VMnOs4Ge2 [No. 123] by r2SCAN → highest magnetic moment on any atom 3.39 μ_B, μ_0M 0.43 T, Fermi-level spin polarization magnitude 93 %, magnetic energy difference ΔE = E_other − E_FM (lowest-energy other order) 45 meV per magnetic atom
Bi2Se3 [Pnma] by HSE06+D3 → E_form -0.42 eV/atom; vs experiment: Bi2Se3 (R-3m): formation enthalpy -33.45 kcal/mol (298 K, thermochemical measurement)
NaVSiO5 [No. 15] by r2SCAN → cell volume per atom 10.6 A^3/atom
LiLaTi2O6 [No. 26] by r2SCAN → total magnetic moment per atom 0.00 Bohr magnetons per atom
CrAsTe [No. 198] by PBE → cell volume per atom 21.6 A^3/atom
Ce3TlN [No. 221] by r2SCAN (remark: the magnetic order is undecided) → total magnetic moment per atom 0.00 Bohr magnetons per atom
TlSc5S8 [C2/m] by r2SCAN → mass density 3.61 g/cc, ΔE vs. competing phases 11 meV/atom, crystal binding energy relative to isolated atoms 5.29 eV/atom
orthorhombic silver indium selenide by PBE → total magnetic moment per atom 0.00 Bohr magnetons per atom